Crystal; Symmetry; Theory; Remark; Mean density of states in a window of roughly ±0.4 eV centred on EF [states/eV per atom]
BaSrNb2O6; P4/mmm; DFT-PBE; doubtful; 0.258